First-principles data

lithium hexafluorohafnate (Li2HfF6) in P-31m, at 9 GPa | r2SCAN | lattice constant a: 4.754 Å | unit cell dimension c: 4.507 Å | calculated density: 5.766 g cm⁻³ | ⟨dNN⟩: 1.920 Å | shortest bond length from F to its first coordination sphere: 1.911 Å | largest F–ligand distance in the first coordination shell: 1.991 Å; vs experiment: Li2HfF6 (Li2ZrF6 type, P-31m) at ambient pressure: a = 4.969, c = 4.637 Å
CsY2TlTe4 in P-6m2, +1.2% biaxial strain in the (0001) plane | HSE06 | lattice constant a: 4.532 Å | unit cell dimension c: 16.96 Å | calculated density: 5.644 g cm⁻³ | ⟨dNN⟩: 3.250 Å | shortest bond length from Tl to its first coordination sphere: 3.519 Å | largest Tl–ligand distance in the first coordination shell: 3.519 Å